DFT results

wurtzite AlN (P63mc) | HSEsol | magnetic moment: 0.00 Bohr magnetons per atom
Hf5B6 (Cmmm) | r2SCAN | magnetic moment: 0.00 Bohr magnetons per atom
NaBeN (I4_1/acd, No. 142) | r2SCAN | magnetic moment: 0.00 Bohr magnetons per atom
Li4Pr2BeSiO8 (P-42m) | r2SCAN (remark: 4f moments left out) | magnetic moment: 0.00 Bohr magnetons per atom